DFT results

compound & case & functional & remark & result \\
\hline
gas-phase reaction CoCp2 → Co + [CH]1[CH][CH][CH]([CH]2[CH][CH][CH][CH]2)[CH]1 & - & CCSD(T)//PBE0-D3(BJ) & the same calculation in ωB97M-V missed its lab check on main-group barriers; the saddle lies below the separated products; a large T1 diagnostic; a ground state's spin is unsure; a bond opens before this saddle, over an unknown barrier; the products need a change of spin & transition-state enthalpy relative to reactants at 298 K, one step 287.6 kJ mol⁻¹ \\
the gas-phase reaction Rh(MeCp)(chd) + NH3 → Rh(NH2)(chd) + MeCpH & chd: 1,3-cyclohexadiene & ωB97M(2)//PBE0-D3(BJ) & not checked against measurements; the saddle lies below the separated products; the barrier from the reactants' complex may be much higher & apparent enthalpy barrier of the single step at 298 K, relative to infinitely separated reactants 175.2 kJ mol⁻¹ \\
reaction of MoO2Br2 with SiH2Cl2 to form MoO2(SiHCl2)Br and HBr in the gas phase & - & PW6B95-D3(BJ)//ωB97X-D3(BJ) & not checked against measurements & ΔH‡(298 K) relative to separated reactants on the singlet surface 159.3 kJ mol⁻¹ \\
homogeneous gas reaction Ga(CH3)3 + H → Ga(CH2)(CH3)2 + H2 (abstraction by H) & - & ωB97M-V//ωB97X-D3(BJ) & this method missed its lab check on activation energies & activation enthalpy at 298 K relative to the separated reactants on the doublet surface 31.5 kJ mol⁻¹ \\
gas-phase reaction Ni(MeCp)2 + H2O → Ni(MeCp)(OH) + MeCpH & - & ωB97M-V//PBE0-D3(BJ) & not checked against measurements; the barrier from the reactants' complex may be much higher & apparent enthalpy barrier of the single step at 298 K, relative to infinitely separated reactants 98.7 kJ mol⁻¹; one-step free-energy barrier at T = 298 K and p = 1 bar, measured from the isolated reactants 144 kJ mol⁻¹; one-step free-energy barrier at T = 500 K and p = 1 bar, measured from the isolated reactants 175 kJ mol⁻¹; one-step free-energy barrier at T = 700 K and p = 1 bar, measured from the isolated reactants 206 kJ mol⁻¹ \\
gas-phase reaction Rh(iPr-amd)(CO)2 + NH3 → Rh(NH2)(CO)2 + HiPr-amd & iPr-amd: N,N'-diisopropylacetamidinato & ωB97M(2)//PBE0-D3(BJ) & not checked against measurements; the saddle lies below the separated products; the barrier from the reactants' complex may be much higher & apparent enthalpy barrier of the single step at 298 K, relative to infinitely separated reactants 13.2 kJ mol⁻¹ \\
TiBr4 + HCl → TiBr3Cl + HBr (gas-phase protonolysis) & - & PBE0-D3(BJ)//ωB97X-D3(BJ) & the same calculation in ωB97M-V missed its lab check on activation energies & ΔH‡(298 K) relative to separated reactants on the singlet surface 42.4 kJ mol⁻¹ \\
gas-phase reaction Mg(NMe2)2 → MgH(NMe2) + MeN=CH2 & - & r²SCAN-D4//PBE0-D3(BJ) & not checked against measurements; the saddle lies below the separated products & HTS − H_reactants at 298 K, single step 103.9 kJ mol⁻¹ \\
gas-phase reaction SiCl(CH3)3 + cyclo[NHSiH2NHSiH2] → Si(CH3)3(NHSiH2NHSiH2Cl) & second reactant: a molecular model of a silazane ring of two Si; surface modeled: silicon nitride & CCSD(T)//ωB97X-D3(BJ) & not checked against measurements; a structure keeps a stray imaginary mode & ΔH‡(298 K) relative to separated reactants on the singlet surface 92.9 kJ mol⁻¹ \\
the gas-phase reaction In(NEt2) → InH + EtN=CHMe & - & r²SCAN-D4//PBE0-D3(BJ) & not checked against measurements; the saddle lies below the separated products & HTS − H_reactants at 298 K, single step 107.8 kJ mol⁻¹ \\
the gas-phase reaction Hf(MeCp)2(CH3)2 + Si(NH2)4 → Hf(NHSi(NH2)3)(MeCp)2(CH3) + CH4 & second reactant: a molecular model of an amino group; surface modeled: silicon nitride & PBE0-D3(BJ)//ωB97X-D3(BJ) & not checked against measurements & ΔH‡(298 K) relative to separated reactants on the singlet surface 52.4 kJ mol⁻¹ \\
gas-phase reaction SiH2(NMe2)2 → SiH(NMe2) + HNMe2 & - & ωB97M(2)//PBE0-D3(BJ) & not checked against measurements & HTS − H_reactants at 298 K, single step 285.0 kJ mol⁻¹ \\
the gas-phase reaction Te(NMe2)2 → TeH(NMe2) + MeN=CH2 & - & CCSD(T)//PBE0-D3(BJ) & not checked against measurements & HTS − H_reactants at 298 K, single step 186.4 kJ mol⁻¹ \\
gas-phase reaction Ir(MeCp)(chd) → IrH(chd) + cyclo[C(CH2)CHCHCHCH] & chd: 1,3-cyclohexadiene & ωB97M-V//PBE0-D3(BJ) & this method missed its lab check on main-group barriers; the saddle lies below the separated products; a bond opens before this saddle, over an unknown barrier & transition-state enthalpy relative to reactants at 298 K, one step 213.6 kJ mol⁻¹ \\
gas-phase reaction SeH(CF3) → Se + CHF3 & - & PBE0-D3(BJ)//ωB97M-V & not checked against measurements; the products need a change of spin & HTS − H_reactants at 298 K, single step 258.7 kJ mol⁻¹ \\
gas-phase reaction GaMe2(NHtBu) → GaMe2(NH2) + Me2C=CH2 & - & CCSD(T)//PBE0-D3(BJ) & not checked against measurements & HTS − H_reactants at 298 K, single step 296.4 kJ mol⁻¹ \\
NbF5 + HI → NbF4I + HF (gas-phase protonolysis) & - & PW6B95-D3(BJ)//ωB97X-D3(BJ) & the same calculation in ωB97M-V missed its lab check on activation energies & ΔH‡(298 K) relative to separated reactants on the singlet surface 42.6 kJ mol⁻¹ \\
gas-phase reaction Al(CH2CHCH2)I2 → AlHI2 + CH2CCH2 & - & PBE0-D3(BJ) & the same calculation in ωB97M-V missed its lab check on main-group barriers; the saddle lies below the separated products & transition-state enthalpy relative to reactants at 298 K, one step 180.5 kJ mol⁻¹; Eyring activation entropy at 298 K and 1 bar (single step) -11 J/(mol K) \\
the gas-phase reaction W(NMe2)6 + NH3 → W(NH2)(NMe2)5 + HNMe2 & - & PBE0-D3(BJ) & not checked against measurements; the barrier from the reactants' complex may be much higher & apparent enthalpy barrier of the single step at 298 K, relative to infinitely separated reactants 246.3 kJ mol⁻¹; S(TS) − ΣS(separated reactants) at 298 K and 1 bar, one step -172 J/(mol K) \\
gas-phase reaction Hf(CH3)2Cp2 + C6H5OH → Hf(OC6H5)(CH3)2Cp + CpH & second reactant: a molecular model of a phenolic hydroxyl; surface modeled: an oxidised carbon mask, or a resist & ωB97M-V//ωB97X-D3(BJ) & not checked against measurements; part of the path wasn't followed, so the barrier may be higher & ΔH‡(298 K) relative to separated reactants on the singlet surface 72.4 kJ mol⁻¹ \\
reaction of WF6 with Si2Cl6 to form W(SiCl3)F5 and SiCl3F in the gas phase & - & ωB97M-V//ωB97X-D3(BJ) & not checked against measurements & ΔH‡(298 K) relative to separated reactants on the singlet surface 252.0 kJ mol⁻¹ \\
gas-phase reaction AlI3 + H2S → AlI2(SH) + HI & - & ωB97M-V//PBE0-D3(BJ) & not checked against measurements; the saddle lies below the separated products; the barrier from the reactants' complex may be much higher & apparent enthalpy barrier of the single step at 298 K, relative to infinitely separated reactants 17.2 kJ mol⁻¹; one-step free-energy barrier at T = 298 K and p = 1 bar, measured from the isolated reactants 57 kJ mol⁻¹; one-step free-energy barrier at T = 500 K and p = 1 bar, measured from the isolated reactants 86 kJ mol⁻¹; one-step free-energy barrier at T = 700 K and p = 1 bar, measured from the isolated reactants 114 kJ mol⁻¹ \\
the gas-phase reaction MoOF4 + Si(OCH3)(OSiH3)3 → MoO(CH3O)F3 + SiF(OSiH3)3 & second reactant: a molecular model of a methoxy group; surface modeled: silica & PW6B95-D3(BJ)//ωB97X-D3(BJ) & not checked against measurements & ΔH‡(298 K) relative to separated reactants on the singlet surface -10.2 kJ mol⁻¹ \\
gas-phase reaction BiH2(OEt) → BiH2(OH) + C2H4 & - & ωB97M(2)//PBE0-D3(BJ) & not checked against measurements & HTS − H_reactants at 298 K, single step 254.0 kJ mol⁻¹ \\